{"formula": "HfNb6MoN8", "sg": "Pmm2, No. 25", "case": "point defect Ta_Nb (site 3 of 6), 1 in every 12 substituted", "xc": "r2SCAN+SOC", "electronic density of states near the Fermi level (within about 0.4 eV) [states/eV per atom]": 0.236}
{"formula": "Ta4CuGa", "sg": "I422, No. 97", "case": "neutral point defect v_Ta, 24-atom supercell, referenced to the pure elements", "xc": "SG4", "remark": "doubtful: it includes the strain energy of another functional's geometry", "ΔEf [eV]": 3.8}